First-principles data

PBEsol gives HfTa3CN3 in Pm-3m (on the lattice of HfZr3CN3) a calculated Eg of 0.00 eV.
rVV10 gives B2S2O9 in C2 a lowest ω_opt(Γ) (< 0 if imaginary) of 97.36 cm^-1.
PBEsol+DMFT predicts that HfTiMo2 in Fm-3m has a max. long-lived d moment (PM state) of 0.234 μ_B, a max. instantaneous d moment of 1.796 μ_B and a QP mass enhancement of 1.156.
PET-MAD-S 1.6 (machine-learned potential) predicts that Zr2Sb2S in I4/mmm (remark: doubtful: it relaxed to a cell whose proportions differ from the given one's by over 8%) has a C11 of 33.16 GPa, a C12 of 99.30 GPa, a C13 of 34.53 GPa, a C33 of 45.96 GPa and a C44 of 6.47 GPa.